In₂GaP₃ in Cc, monoclinic by PBE (remark: without LO-TO splitting) -> highest zone-center phonon frequency 343 cm⁻¹
V₆Ni₆C in Fd3̄m, cubic by PBE -> net magnetic moment 0.00 μB per atom